Ge, Bi$_{Ge}$-C$_{Ge}$, at the measured lattice, charge 0, spin 1/2, about C3v symmetry, nucleus: Ge with 4 Ge at 2.43 to 2.45 Å, 6.61 Å from the atom with the most spin, mean of 3 alike by PBEsol on HSE06 geometries (remark: the isotropic part lacks core polarization) => ⁷³Ge Fermi contact hyperfine interaction -6.45 MHz, b(⁷³Ge) (hyperfine tensor with A∥ = a + 2b) -0.42 MHz
α-quartz GeO$_2$ (P3$_1$21, trigonal), V$_{Ge}$-V$_{O}$, charge +1, spin 1/2, about C1 symmetry, nucleus: Ge with 4 O at 1.74 to 1.75 Å, 4.42 Å from the atom with the most spin by DFT-HSE06 (remark: the isotropic part lacks core polarization) => ⁷³Ge Fermi contact hyperfine interaction 0.88 MHz, b(⁷³Ge) (hyperfine tensor with A∥ = a + 2b) -0.02 MHz